First-principles data

* cyclo[CH2CH2CH2CH2CH]* → cyclo[CH2CH2CH2CHCH]* + H* on Ir(111): RPBE//rev-vdW-DF2 activation energy from the adsorbed reactant 0.38 eV
* CF3CO(ads) → CF3(ads) + CO(ads) on N-covered Rh(111), initial N coverage 4.0 atoms nm⁻², surface cell area 1.01 nm²: optB88-vdW//rev-vdW-DF2 (remark: the same calculation in rev-vdW-DF2 missed its lab check on clean surfaces' barriers) activation energy from the adsorbed reactant 1.52 eV, ETS − E(separately adsorbed products) 2.36 eV, coverage-induced shift of the transition-state energy from its clean-surface value, both relative to the gas phase 0.35 eV
* CH3C(O)CHC(CH2)O ligand transfer from adsorbed Ru(CH3C(O)CHC(CH2)O)(acac) to the Ru(10-11) surface leaving adsorbed Ru(acac), acac: acetylacetonate: rev-vdW-DF2 (remark: this method missed its lab check) activation energy from the adsorbed reactant 1.49 eV
* the reaction cyclo[CH2CH2CH2CH2CH2]* → cyclo[CH2CH2CH2CH2CH]* + H* on Al-terminated Al3Ti(110): rev-vdW-DF2 (remark: this method missed its lab check) activation energy from the adsorbed reactant 1.50 eV, ETS relative to the gas-phase reactant 1.11 eV
* the reaction cyclo[C(CH2CH3)CH2CHCHCHCH]* → PhEt* + H* on Mo(110), PhEt: ethylbenzene: r2SCAN+rVV10//rev-vdW-DF2 (remark: the same calculation in rev-vdW-DF2 missed its lab check) activation energy from the adsorbed reactant 0.07 eV
* reaction Ru(chd)(CO)2* → Ru(chd)(CO)* + CO* on Al-terminated RuAl(100), chd: 1,3-cyclohexadiene: RPBE//rev-vdW-DF2 activation energy from the adsorbed reactant 1.58 eV
* reaction RhCp(CO)* → Rh(CO)* + (Cp)* on Al/Rh-terminated RhAl(110): r2SCAN+rVV10//rev-vdW-DF2 (remark: the same calculation in rev-vdW-DF2 missed its lab check) activation energy from the adsorbed reactant 0.94 eV
* the reaction cyclo[C(CH3)(SiI3)CHCHCHCH]* → cyclo[C(CH3)(SiI2)CHCHCHCH]* + I* on Si-terminated PtSi(011) (axes b < a < c): RPBE//rev-vdW-DF2 activation energy from the adsorbed reactant 0.57 eV, ETS relative to the gas-phase reactant 0.21 eV
* the reaction SiHF2* → SiHF* + F* on Ni/Si-terminated NiSi(010) (axes b < a < c): optB88-vdW//rev-vdW-DF2 (remark: the same calculation in rev-vdW-DF2 missed its lab check) activation energy from the adsorbed reactant 0.24 eV
* CH3OH* -> CH3O* + H* on δ-Ni2Si(100) with Ni termination, in the b < a < c setting: optB88-vdW//rev-vdW-DF2 (remark: the same calculation in rev-vdW-DF2 missed its lab check) activation energy from the adsorbed reactant 0.90 eV, ETS relative to the gas-phase reactant 0.04 eV
* elementary step AlBrCl3* → AlBrCl2* + Cl* on the Al-terminated (110) surface of γ-TiAl: RPBE//rev-vdW-DF2 (remark: DFT didn't follow the whole path) activation energy from the adsorbed reactant 0.82 eV
* elementary step NCH2CHN* → NCHCHN* + H* at the Al/Ni-terminated (110) surface of NiAl: optB88-vdW//rev-vdW-DF2 (remark: the same calculation in rev-vdW-DF2 missed its lab check) activation energy from the adsorbed reactant 1.01 eV
* splitting of surface-bound HF into adsorbed fluorine and hydrogen atoms on Al-terminated CuAl2(001) in the θ phase: rev-vdW-DF2 (remark: this method missed its lab check; the saddle is mainly another motion than the bond's breaking) activation energy from the adsorbed reactant 0.02 eV, ETS relative to the gas-phase reactant -0.17 eV
* surface reaction cyclo[C(CH2CH3)(SiCl3)CHCHCHCH]* → cyclo[C(CH2CH3)(SiCl2)CHCHCHCH]* + Cl* over the Si-terminated (111) plane of NiSi2: rev-vdW-DF2 (remark: this method missed its lab check) activation energy from the adsorbed reactant 1.29 eV, ETS relative to the gas-phase reactant 0.35 eV
* the reaction SiHN(CH3)2* → N(CH3)2* + SiH* on Si-terminated C54-TiSi2(111): optB88-vdW//rev-vdW-DF2 (remark: the same calculation in rev-vdW-DF2 missed its lab check) activation energy from the adsorbed reactant 0.67 eV
* C2H5* dissociation to C2H4* + H* over Si-terminated TiSi(210) (lattice constants b < c < a): RPBE//rev-vdW-DF2 activation energy from the adsorbed reactant 0.76 eV